Calculated properties

[optB88-vdW] Zr2Hf2S3Se5 (P1), neutral S vacancy defect (VS) (site 2 of 3), periodic cell with 48 atoms (remark: doubtful: the moment doesn't fit the electron count, so bands are partly filled on this k-mesh): total spin moment ms of the cell = 1.016 μ_B, maximum local spin moment = 0.251 μ_B
[PBEsol] Ga6AuRu5 (Immm), neutral Ga vacancy defect (VGa) (next to 1 Au, 6 Ga and 7 Ru), periodic cell with 24 atoms: electronic density of states near the Fermi level (within about 0.4 eV) = 0.793 states/eV per atom
[vdW-DF3-opt1] CuPdSr2As4 (Amm2) (remark: doubtful): electronic density of states near the Fermi level (within about 0.2 eV) = 0.385 states/eV per atom
[sX-LDA] Mg5Zn3O8 (Pm), neutral O vacancy (site 2 of 8), 32-atom cell: calculated max. energy gap near EF = 2.429 eV, calculated HOMO-LUMO gap = 2.429 eV